Simulation summary

According to HSE06-D3(BJ)//r2SCAN+rVV10, the reaction N-H* + P(NMe2)3 → N-P(NMe2)2* + HNMe2 (first ligand exchange) on β-Si<sub>3</sub>N<sub>4</sub>(0001) surface with 6.0 NH<sub>2</sub>/nm² and 6.0 NH/nm² (1.50 nm² supercell) has a calculated initial band gap E<sub>g</sub> of the thin slab with its surface states of 4.14 eV, a pre-reaction HOMO level of the slab relative to E<sub>vac</sub> of -4.87 eV, a lowest unoccupied energy level of the starting slab with respect to vacuum of -0.73 eV, a calculated HOMO–LUMO gap of the thin slab at the TS (including surface states) of 3.65 eV, a calculated energy gap of the reacted thin slab including surface states once any gaseous product has left of 4.16 eV and a highest occupied level of the slab relative to the vacuum level after the reaction and removal of any gaseous product of -4.97 eV.

At the collision-limit rate theory on ωB97M-V//ωB97X-D3(BJ) level, the gas-phase ligand-exchange reaction MoH<sub>3</sub>Cl<sub>2</sub> + BH<sub>3</sub> → MoH<sub>4</sub>Cl + BH<sub>2</sub>Cl (remark: not checked against measurements; no saddle was found, and the real rate may be far lower; the pair may lose H2 instead) shows an upper-bound log₁₀[k<sub>∞</sub>(100 °C)/(cm³ molec⁻¹ s⁻¹)] of -16.0, an upper-bound log₁₀[k<sub>∞</sub>(200 °C)/(cm³ molec⁻¹ s⁻¹)] of -14.4, an upper-bound log₁₀[k<sub>∞</sub>(300 °C)/(cm³ molec⁻¹ s⁻¹)] of -13.3 and an upper-bound log₁₀[k<sub>∞</sub>(400 °C)/(cm³ molec⁻¹ s⁻¹)] of -12.6.

According to r²SCAN, an oxygen dopant on a carbon site adjacent to a nitrogen dopant on a carbon site (O<sub>C</sub>–N<sub>C</sub>) in 4H-silicon carbide (4H polytype, charge -1, C1 symmetry, local vibrational mode: the highest of 2, an asymmetric Si-O-Si stretch) has a harmonic wavenumber shift Δν on substituting ¹⁸O for ¹⁶O at the defect's oxygen site of -30.9 1/cm and a harmonic LVM isotope shift, ¹³C substituted for ¹²C at one nearby C of -7.0 1/cm.

According to DD-r2SCAN, a vacant oxygen site adjacent to a fluorine dopant on an oxygen site (Va<sub>O</sub>–F<sub>O</sub>) in α-quartz germania (P3<sub>1</sub>21) (global-minimum configuration found for each charge state) (remark: its two charges lie on unlike sites or axes; not checked against measurements) has a (-1/+1) thermodynamic transition level above the valence band edge of 5.46 eV, a ∂(ε(+1/-1) − E<sub>VBM</sub>)/∂P of -16 meV/GPa and a pressure coefficient of E<sub>C</sub> − ε(+1/-1) of 63 meV/GPa.